Computed values

| compound | symmetry | case | method | remark | result |
|---|---|---|---|---|---|
| 4H-SiC | P63mc | N on C's site next to Sc on Si's site, 4H polytype, charge 0, on the C site with 4 Si at 1.88 to 1.90 Å and the Si site with 4 C at 1.88 to 1.89 Å, atom: Sc with 3 C at 2.10 to 2.14 Å and 1 N at 2.11 Å, part of the defect | r2SCAN ΔSCF | such values missed their lab check, which had only other elements | ΔEB(Sc 2p) relative to Sc_Si (q = -1) 0.93 eV; Sc 2p BE shift due to initial-state effects, relative to the Sc-on-Si defect at q = -1 0.92 eV; final-state contribution to the Sc 2p core-level shift relative to Sc on the Si site in charge state -1 0.01 eV |
| MgO (magnesium oxide) | - | sodium at the magnesium position complexed with scandium at the magnesium position, charge 0, atom: Sc with 6 O at 2.08 to 2.13 Å, part of the defect | PBEsol ΔSCF on r2SCAN geometries | such values missed their lab check, which had only other elements | ΔEB(Sc 2p) relative to Sc_Mg (q = +1) -0.44 eV |
| cubic Sc2O3 | - | magnesium at the scandium position complexed with an oxygen vacancy defect, charge +1, on the Sc site with 6 O at 2.08 to 2.16 Å, atom: Sc with 5 O at 1.97 to 2.10 Å, 2.3 Å from the defect | r2SCAN ΔSCF | such values missed their lab check, which had only other elements | Sc 2p core-level shift relative to the same site in the perfect crystal 0.17 eV; Sc 2p core-level binding energy shift relative to the average over Sc sites in the perfect crystal 0.25 eV; Sc 2p initial-state CLS vs. the equivalent site in defect-free bulk 0.22 eV; screening contribution to the Sc 2p binding-energy shift with respect to the corresponding site in the pristine crystal -0.05 eV |
| GaN (gallium nitride) | - | fluorine at the nitrogen position complexed with scandium at the gallium position, charge 0, atom: Sc with 3 N at 2.04 to 2.09 Å and 1 F at 2.05 Å, part of the defect | PBEsol ΔSCF on r2SCAN geometries | such values missed their lab check, which had only other elements | ΔEB(Sc 2p) relative to Sc_Ga (q = 0) 0.11 eV |
| AlN (aluminum nitride) | - | sulfur at the nitrogen position complexed with scandium at the aluminum position, charge +1, atom: Sc with 4 N at 2.02 to 2.38 Å and 1 S at 2.42 Å, part of the defect | PBEsol ΔSCF on r2SCAN geometries | such values missed their lab check, which had only other elements | ΔEB(Sc 2p) relative to Sc_Al (q = 0) 0.32 eV |
| monoclinic ZrO2 | P21/c | Mg on Zr's site next to Sc on Zr's site, charge -1, atom: Sc with 6 O at 2.08 to 2.26 Å, part of the defect | PBEsol ΔSCF on r2SCAN geometries | such values missed their lab check, which had only other elements | ΔEB(Sc 2p) relative to Sc_Zr (q = -1) 0.02 eV |
| monoclinic HfO2 | P21/c | Sc on Hf's site next to Zr on Hf's site, charge -1, atom: Sc with 7 O at 2.06 to 2.32 Å, part of the defect | r2SCAN ΔSCF | such values missed their lab check, which had only other elements | ΔEB(Sc 2p) relative to Sc_Hf (q = -1) 0.02 eV; Sc 2p BE shift due to initial-state effects, relative to the Sc-on-Hf defect at q = -1 0.02 eV; final-state contribution to the Sc 2p core-level shift relative to Sc on the Hf site in charge state -1 0.00 eV |